- Ta3NbC2Se4 (Cm): r2SCAN+D3(BJ)+SOC (remark: doubtful: it includes the strain energy of another functional's geometry) Nb<sub>2</sub>CSe<sub>2</sub>–Ta<sub>2</sub>CSe<sub>2</sub> mixing energy (R-3m endmembers as reference) -2.552 meV per atom